DFT results

compound & space group & method & remark & result \\
\hline
SnZnZrAl & Pmmm & HSE06 & - & theoretical bandgap 0.00 eV \\
PbTlTeI & R3m & WC & doubtful & conduction-band effective mass 0.26 mₑ \\